[scalar-relativistic r²SCAN] Li + Ba system (two neutral atoms in free space), lowest electronic state found: HOMO energy at 2.4 Å = -2.49 eV, HOMO energy at 2.6 Å = -2.80 eV, HOMO energy at 2.8 Å = -2.56 eV, HOMO energy at 3 Å = -2.39 eV